First-principles data

triclinic Al2Be11Si11P24 (space group P1), start: r²SCAN
functional: GW (G0W0@r2SCAN)
computed energy band gap: 1.10 eV

pyrite-type ZnO2 (100) surface
functional: r²SCAN
surface formation energy: 0.80 J/m²